DFT results

We ran DD-RSH-CAM on KIBr2 (space group R-3m) and found that its calculated minimum direct band gap is 4.713 eV. When Fr2WOCl5 (space group I4mm) (at 8 GPa) is calculated with r²SCAN, the (V − V_0)/V_0 is -24.68 %. When BaVF6 (space group R-3m) is calculated with GGA-PBEsol, the volume is 13.9 A^3/atom. We ran DD-RSH-CAM on AcCuOTe (space group P4/nmm) (ε_biax = +2% in the (001) plane) and found that its calculated minimum direct band gap is 2.607 eV.